transition-state theory on r2SCAN+rVV10 (no better than guessing on published processes) run on bare Cu(111) vs. methylated a-SiO2 as a SiOCH model (2.8 nm⁻² Si-CH3, 1.4 nm⁻² OH), initial uptake of bis(ethylcyclopentadienyl)ruthenium after the inhibitor tris(dimethylamino)(methyl)silane (100 Pa; a full layer wherever it stays), precursor pressure of 10 Pa (remark: this method missed its lab check on sticking probabilities; first steps on ideal surfaces, not a film's selectivity; one patch of a glass that a learned potential made; the slab may have a lower form; this approach missed its lab check on selectivity; uptake on Cu(111) may be too high) finished: log10 uptake rate on Cu(111) minus log10 uptake rate on SiOCH at 250 °C = 20.9, log10 uptake rate on Cu(111) minus log10 uptake rate on SiOCH at 350 °C = 16.9